First-principles data

We ran DFT-r2SCAN on TmLuOs (Pnma) and found that its shear modulus is 34 GPa and its Young's modulus is 91 GPa.

When HfZn (Pm-3m) is calculated with DFT-r2SCAN, the shear modulus is 55 GPa and the Young's modulus is 144 GPa.

We ran DFT-r2SCAN on Mg$_2$Si$_2$As$_3$P (C2) and found that its shear modulus is 34 GPa and its Young's modulus is 87 GPa.

We ran DFT-r2SCAN on GaSe$_2$ (P-1) and found that its shear modulus is 10 GPa and its Young's modulus is 26 GPa.

When Cu$_{24}$PtTi$_3$Mo$_4$Se$_{32}$ (Cm) is calculated with DFT-r2SCAN, the shear modulus is 19 GPa and the Young's modulus is 48 GPa.

We ran DFT-r2SCAN on LaGa2 (P6/mmm) and found that its shear modulus is 58 GPa and its Young's modulus is 137 GPa.

We ran DFT-r2SCAN on Hf5Te (C2/m) and found that its shear modulus is 53 GPa and its Young's modulus is 137 GPa.

We ran DFT-r2SCAN on Y$_4$Ge$_5$Si$_2$ (C222$_1$) and found that its shear modulus is 48 GPa and its Young's modulus is 121 GPa.